First-principles data

[PBEsol] manganese at a Σ13 (431)[-111] symmetrical tilt grain boundary in body-centered cubic molybdenum, substitutional at Mo site, 0.99 solute atoms/nm² (remark: the functionals differ on the solute's moment): Mn dopant magnetic moment = 0.70 Bohr magnetons